Simulation summary

In-Ga-Zn oxide (amorphous, 1:2:1 metal atomic ratio), O atom (bonded to 2 In, 1 Ga and 1 Zn at 1.95 to 2.24 Å), defect-free, quenched sample 7
functional: r²SCAN with semicore states
remark: such values missed their lab check; a learned potential made the glass
¹⁷O quadrupolar coupling constant C_Q: -1.04 MHz

dissociation of aqueous [Ce(C<sub>2</sub>O<sub>4</sub>)(H<sub>2</sub>O)<sub>6</sub>]²⁺ into [Ce(C<sub>2</sub>O<sub>4</sub>)(OH)(H<sub>2</sub>O)<sub>5</sub>]⁺ and H⁺, ligand, in any protonation state: oxalate
functional: r²SCAN-D4/SMD//B3LYP-D4 with 12 explicit outer waters
remark: the same calculation in ωB97M-V/SMD missed its lab check; the method's mean absolute error on like measurements is 2.6 log units
acidity constant pK_a at 25 °C: 5.2

Cl on the Al site at the coincidence interface between RuAl(110) and O-terminated α-quartz SiO<sub>2</sub>(0001), substituting on the most compressed Al site, one solute atom per 1.26 nm², matched at 10:6 surface cells, rotated by 0°, SiO2 strained by 1.1% and -1%
functional: r2SCAN
remark: not checked against measurements; an idealized interface, with no sites tried inside the SiO2; the partner has distorted; may not be fully relaxed; the host has moments that may be an artifact; the interface was relaxed in a higher electronic state
energy of the segregated solute minus that of the solute on a substitutional site in bulk RuAl: -2.91 eV

amorphous Ga-Zn mixed oxide with a molar Ga-to-Zn ratio of 5:1, O atom (bonded to 2 Ga and 1 Zn at 1.82 to 1.99 Å) (the lower in coupling of 2 such), defect-free, quenched sample 3
functional: LAK on r²SCAN geometries
remark: such values missed their lab check; a learned potential made the glass
¹⁷O quadrupolar coupling constant C_Q: 5.42 MHz

a single Bi adatom at a B step (with a triangular microfacet) of Au(111)
functional: RPBE
remark: the same calculation in r2SCAN+rVV10 missed its lab check on barriers
hopping activation energy on the upper side of the step, on the terrace: 0.086 eV
hopping activation energy along the base of the step: 0.352 eV
downhill hopping barrier across the step, from the upper edge: 0.576 eV
additional step-edge barrier for hopping down, taken as descent saddle energy minus terrace saddle energy: 0.337 eV
energy barrier for an adatom at the upper step edge to descend by exchange with a step-edge atom: 0.186 eV
ΔE<sub>ES</sub> for the exchange mechanism, E<sub>TS</sub>(descent) − E<sub>TS</sub>(terrace): -0.053 eV

clean Ir(111) surface, Si atom (bonded to 4 Br, and to Ir of the surface) of intact adsorbed SiBr4, coverage 0.98 per nm²
functional: PBEsol ΔSCF on r²SCAN+rVV10 geometries
remark: its lab check passed, but had no case like this; at best metastable, as a reacted form is lower
Si 2p3/2 core-level binding energy (CLBE, Fermi-level reference, aligned to one measured peak): 101.12 eV

the aqueous cleavage of the Ga-As bond of Ga(OH)2(H2O)-AsH2 (a cluster model of GaAs) by HF, 6 further explicit waters, etchant at 1 mol/L, a path on which the metal first binds the new group
functional: LC-ωPBE-D3(BJ)/SMD//B3LYP-D4
remark: this method missed its lab check; the change with temperature is unreliable; the metal has fewer neighbors than in many solids, so may react far more easily than its film; the metal may hold too few waters; ωB97M-V's barriers on metals are below measured ones
log₁₀(k<sub>TST</sub>/s⁻¹) per bond (80 °C, [etchant] = 1 M): 4.2

amorphous In-Ga oxide (In:Ga = 1:2), O atom (neighbours Ga at 1.84 Å (which has 4 O), In at 2.10 Å (6 O), In at 2.16 Å (5 O); 2.51 Å from the defect) at interstitial H (charge -1; as H on metal; nearest metals In at 1.8 Å, In at 1.9 Å, Ga at 2.6 Å, Ga at 3.0 Å and Ga at 3.1 Å)
functional: LAK on r²SCAN geometries
remark: such values missed their lab check; a learned potential made the glass; usually not the lowest form at this charge; includes a lasting rearrangement of the glass
¹⁷O quadrupolar coupling constant C_Q: 4.75 MHz
quadrupolar asymmetry parameter η<sub>Q</sub>: 0.53

α-cristobalite SiO<sub>2</sub>(101) surface with 4.9 single silanol groups per nm², band of the rock of CH3 bonded to N (mixed with the antisymmetric N-C stretch of CH3 bonded to N; the 3rd highest in wavenumber of 3 such; 6 modes per cell) at the reacting site after the step Ge-O-H* + Hf(NMe2)4 → Ge-O-Hf(NMe2)3* + HNMe2 (earlier: GeCl4 binds at O-H and loses Cl as HCl, then H2O replaces the grafted group's Cl with OH, releasing HCl (three times)), 1.6 nm² cell
functional: r²SCAN+rVV10
remark: such values missed their lab check in r2SCAN+rVV10; the product may have lower forms
intensity-weighted mean harmonic frequency: 1079 cm-1
harmonic frequency with H replaced by D: 830 cm-1

adsorbate-free bixbyite In<sub>2</sub>O<sub>3</sub>(111), etch step CH2F2(g) → CH2F (on 1 O) + F (on 2 In) (CH2F2 breaking its C-F bond), 1.78 nm² cell
functional: r²SCAN+rVV10
change Δp in the outward component of the cell's electric dipole moment from the starting surface to the final state with products adsorbed: 0.08 e Å

TiAl3 [I4/mmm], Sb on Ti's site
functional: RPBE on r²SCAN geometries
remark: not checked against measurements
dissolution energy of Sb with elemental bulk Sb and Ti as reference states: 3.35 eV

calcium-doped wurtzite Zn<sub>0.67</sub>Mg<sub>0.33</sub>O (16.7% of cation sites), stress-free, one quasi-random Zn24Mg16Ca8O48 cell
functional: r2SCAN
remark: not checked against measurements
lattice constant a: 3.349 angstrom
unit-cell parameter c: 5.174 angstrom